{"compound": "initially bare 4H-SiC(11-20), after adsorbing 3.7 S per nm²", "system": "1.07 nm² cell", "method": "r2SCAN+rVV10", "remark": "from a provisional projection", "average C-Si back-bond ICOHP before surface modification (bonds that stay intact, surface C that receives 1 added S) [eV]": -8.61, "⟨ICOHP⟩ of intact C–Si backbonds, after modification, surface C with 1 added S [eV]": -6.81}